[r2SCAN] Be₁₀O₇N₂ (No. 156): electronic dielectric permittivity εel (r2SCAN meta-GGA) = 3.26
[r2SCAN] Cs₂Te₂S (No. 4): electronic dielectric permittivity εel (r2SCAN meta-GGA) = 5.64
[r2SCAN] GaCaB₃O₇ (No. 67): electronic dielectric permittivity εel (r2SCAN meta-GGA) = 3.16
[r2SCAN] Ti₂GaLiO₆ (No. 12): electronic dielectric permittivity εel (r2SCAN meta-GGA) = 4.43
[r2SCAN] MoNb₂O₈ (No. 4): electronic dielectric permittivity εel (r2SCAN meta-GGA) = 5.80
[r2SCAN] Zn₂MgP₂ (No. 164): electronic dielectric permittivity εel (r2SCAN meta-GGA) = 10.59
[r2SCAN] WCs₂O₄ (No. 12): electronic dielectric permittivity εel (r2SCAN meta-GGA) = 2.66
[r2SCAN] chalcopyrite ZnGeP₂: electronic dielectric permittivity εel (r2SCAN meta-GGA) = 10.57 [measured: electronic permittivity 10.07 (chalcopyrite)]